{"formula": "monoclinic HfO2", "sg": "P21/c", "case": "Nb on Hf's site next to S on O's site, charge -1, spin 1, on the O site with 3 Hf at a mean 2.08 Å, about C1 symmetry, nucleus: Hf with 6 O at 2.03 to 2.26 Å and 1 S at 2.53 Å, 3.48 Å from the atom with the most spin", "xc": "hybrid DFT (HSE06)", "remark": "hardly checked against measurements for such a metal; the isotropic part lacks core polarization", "isotropic ¹⁷⁷Hf hyperfine coupling a [MHz]": 13.8, "axial ¹⁷⁷Hf hyperfine coupling b (A∥ = a + 2b) [MHz]": 0.42}